Computed values

cubic ZrPtCoAl (F-43m)
functional: vdW-DF2
remark: not the ground state
calculated electronic band gap: 0.0 eV

LaInSe2 (Pmn21)
functional: HISS
calculated electronic band gap: 1.8 eV

orthorhombic ordered BeSe0.5S0.5 (Cmmm)
functional: HSE06
calculated electronic band gap: 4.0 eV

SrO2 (Cmcm), on the lattice of CaO2
functional: DD-r2SCANH
calculated electronic band gap: 6.5 eV

triclinic Cd2Mg3ZnSe6 (P1)
functional: PBEsol
calculated electronic band gap: 1.5 eV

tetragonal CuGaBr4 (I-4)
functional: SCAN0
calculated electronic band gap: 4.3 eV

Al2NP (Pmc21), -4.5% uniaxial strain along [010], other dimensions held
functional: HSE06
calculated electronic band gap: 1.7 eV

trigonal KTlO2 (P-3m1), using the KInO2 cell parameters
functional: r2SCAN
calculated electronic band gap: 1.6 eV